When NiAs-type SnCu (space group P63/mmc) is calculated with r2SCAN (remark: without LO-TO splitting), the highest-frequency Γ mode without LO–TO splitting is 229 cm⁻¹.
When YSc3In2N6 (space group P3m1) is calculated with HSE06 (remark: without LO-TO splitting), the highest-frequency Γ mode without LO–TO splitting is 655 cm⁻¹.
We ran PBEsol on Mg4SeTe3 (space group R3m) (-2.4% biaxial strain in the (0001) plane) (remark: without LO-TO splitting) and found that its highest-frequency Γ mode without LO–TO splitting is 313 cm⁻¹.
When TlCu2InCl6 (space group R-3) (at 4 GPa) is calculated with HSE06 (remark: without LO-TO splitting), the highest-frequency Γ mode without LO–TO splitting is 314 cm⁻¹.